First-principles data

[RPBE//rev-vdW-DF2] the reaction MoF4* → MoF3* + F* on Mo(321): ETS − EIS, with the adsorbed reactant as initial state = 0.04 eV
[r2SCAN+rVV10//rev-vdW-DF2] elementary step Al(CH3)2BrCl* → Al(CH3)BrCl* + CH3* on Al3Sc(111) with mixed Al/Sc termination (remark: the same calculation in rev-vdW-DF2 missed its lab check; only an estimate, as no saddle converged): ETS − EIS, with the adsorbed reactant as initial state = 0.62 eV
[RPBE//rev-vdW-DF2] SiH2CH2CHCH2(ads) → SiHCH2CHCH2(ads) + H(ads) on Ni-terminated δ-Ni2Si(100) (axes b < a < c): ETS − EIS, with the adsorbed reactant as initial state = 0.41 eV
[RPBE//rev-vdW-DF2] CH2CH* → C2H2* + H* on Ru(10-11): ETS − EIS, with the adsorbed reactant as initial state = 0.19 eV
[r2SCAN+rVV10//rev-vdW-DF2] reaction Al(EtCp)Cl* → Al(EtCp)* + Cl* on Al-terminated RuAl(100) (remark: the same calculation in rev-vdW-DF2 missed its lab check; the top lies below the separated reactants or products): ETS − EIS, with the adsorbed reactant as initial state = 0.35 eV
[rev-vdW-DF2] CH3C(CH)NC(CH3)(O)O* → CH3C(CH)NC(CH3)O* + O* on Cu(111) (remark: this method missed its lab check): ETS − EIS, with the adsorbed reactant as initial state = 0.19 eV
[RPBE//rev-vdW-DF2] reaction Mo((CH3)3CN)2(N(CH3)2)2* → Mo((CH3)3CN)(N(CH3)2)2* + (CH3)3CN* on Si-terminated tetragonal MoSi2(112) precovered with 15.7 Si per nm², 1.65 nm² surface supercell (remark: the surface itself rearranges; the layer rearranges into a lower form than its reference; the search may have missed a lower arrangement of the layer; the layer is metastable; only an estimate, as no saddle converged): ETS − EIS, with the adsorbed reactant as initial state = 1.70 eV, apparent activation barrier, referenced to the gas-phase reactant = 1.33 eV
[rev-vdW-DF2] reaction Ti(N(CH3)2)2(NH3)Cl2* → Ti(N(CH3)2)2Cl2* + NH3* on N/Ti-terminated TiN(100) (remark: this method missed its lab check): ETS − EIS, with the adsorbed reactant as initial state = 1.24 eV
[optB88-vdW//rev-vdW-DF2] dissociation of adsorbed SiBr2I into SiBrI* and Br* on Si-terminated Mo3Si(110) (remark: the same calculation in rev-vdW-DF2 missed its lab check): ETS − EIS, with the adsorbed reactant as initial state = 0.25 eV
[RPBE//rev-vdW-DF2] fragmentation Ta(CH3O)3(NH)(a) → Ta(CH3O)3(a) + NH(a) on (10-11)-oriented ε-TaN with nitrogen termination (remark: the saddle has no imaginary mode on a rigid slab): ETS − EIS, with the adsorbed reactant as initial state = 0.43 eV
[r2SCAN+rVV10//rev-vdW-DF2] surface step cyclo[CH(SiCl)CHCHCHCH]* → (Cp)* + SiCl* on the Si-terminated C54-TiSi2(111) surface (remark: the same calculation in rev-vdW-DF2 missed its lab check): ETS − EIS, with the adsorbed reactant as initial state = 0.83 eV
[r2SCAN+rVV10//rev-vdW-DF2] dissociation of adsorbed CH3CCH into CH3CC* and H* on Si-terminated TaSi2(10-12) (remark: the same calculation in rev-vdW-DF2 missed its lab check; the surface itself rearranges): ETS − EIS, with the adsorbed reactant as initial state = 1.03 eV, apparent activation barrier, referenced to the gas-phase reactant = -1.67 eV
[optB88-vdW//rev-vdW-DF2] N2* → 2 N* on Ir(111) (remark: the same calculation in rev-vdW-DF2 missed its lab check): ETS − EIS, with the adsorbed reactant as initial state = 2.54 eV, apparent activation barrier, referenced to the gas-phase reactant = 1.94 eV
[optB88-vdW//rev-vdW-DF2] Mo(NH3)I* decomposition to Mo(NH3)* + I* over Mo/N-terminated β-Mo2N(001) (remark: the same calculation in rev-vdW-DF2 missed its lab check; the top lies below the separated reactants or products): ETS − EIS, with the adsorbed reactant as initial state = -0.01 eV
[RPBE//rev-vdW-DF2] the reaction SiHOC(CH3)(CHC(CH3)(O))* → SiOC(CH3)(CHC(CH3)(O))* + H* on Si-terminated CoSi2(111): ETS − EIS, with the adsorbed reactant as initial state = 1.10 eV
[r2SCAN+rVV10//rev-vdW-DF2] the reaction SiCl(CH3)3* → SiCl(CH3)2* + CH3* on Co(0001) (remark: the same calculation in rev-vdW-DF2 missed its lab check; the path may rise further; only an estimate, as no saddle converged; further bonds break past the saddle): ETS − EIS, with the adsorbed reactant as initial state = 0.97 eV, apparent activation barrier, referenced to the gas-phase reactant = 0.32 eV
[r2SCAN+rVV10//rev-vdW-DF2] O2* → 2 O* on O-precovered Rh(211) (16.9 O/nm²), 1.07 nm² surface supercell (remark: the same calculation in rev-vdW-DF2 missed its lab check on clean surfaces' barriers; the surface itself rearranges; the energy of spin polarization is rev-vdW-DF2's; the layer rearranges into a higher form than its reference, and a lower one may exist; the layer has a lower arrangement that the search missed; may include a further rebuilding of the surface; the layer is metastable; the slab's lower magnetic state isn't used): ETS − EIS, with the adsorbed reactant as initial state = 0.63 eV
[r2SCAN+rVV10//rev-vdW-DF2] the reaction PH3* → PH2* + H* on Si-terminated PtSi(011) (axes b < a < c) (remark: the same calculation in rev-vdW-DF2 missed its lab check): ETS − EIS, with the adsorbed reactant as initial state = 0.38 eV, apparent activation barrier, referenced to the gas-phase reactant = -0.62 eV
[RPBE//rev-vdW-DF2] the reaction Cu(Cp)* → Cu* + (Cp)* on Al-terminated θ-CuAl2(001) (remark: the saddle has no imaginary mode on a rigid slab; the surface itself rearranges): ETS − EIS, with the adsorbed reactant as initial state = 0.62 eV
[RPBE//rev-vdW-DF2] the reaction Al(C2H5)Cl2* → AlCl2* + C2H5* on Al-terminated Al3Ti(110): ETS − EIS, with the adsorbed reactant as initial state = 0.45 eV, apparent activation barrier, referenced to the gas-phase reactant = -0.41 eV
[r2SCAN+rVV10//rev-vdW-DF2] SiF_ads → F_ads + Si_ads step on the Si-terminated Mo5Si3(110) surface (remark: the same calculation in rev-vdW-DF2 missed its lab check; the saddle has no imaginary mode on a rigid slab): ETS − EIS, with the adsorbed reactant as initial state = 1.30 eV
[optB88-vdW//rev-vdW-DF2] reaction AlH(Me-amd)* → Al(Me-amd)* + H* on Al/Ir-terminated IrAl(110), Me-amd: N,N'-dimethylacetamidinate (remark: the same calculation in rev-vdW-DF2 missed its lab check; a bond is so stretched that an adsorbate may be little more than its pieces): ETS − EIS, with the adsorbed reactant as initial state = 0.22 eV
[rev-vdW-DF2] elementary step CH3N(C)CH2C* → CH3NC* + CH2C* on CoAl(110) with mixed Al/Co termination (remark: this method missed its lab check): ETS − EIS, with the adsorbed reactant as initial state = 1.04 eV
[optB88-vdW//rev-vdW-DF2] surface reaction SiCl3N(C(CH3)(NCH3))(CH3)(ads) → Me-amd(ads) + SiCl3(ads) on NiSi(111) (Ni/Si termination), Me-amd: N,N'-dimethylacetamidinate (remark: the same calculation in rev-vdW-DF2 missed its lab check; a lower, chelated state may have been missed; only an estimate, as no saddle converged): ETS − EIS, with the adsorbed reactant as initial state = 0.72 eV